Simulation summary

We ran rigid-ion Morse (force field) on TiSiO4 (titanium orthosilicate) (space group Pmn21) and found that its softest optical mode frequency at q = 0 (negative if unstable) is -31.60 cm-1.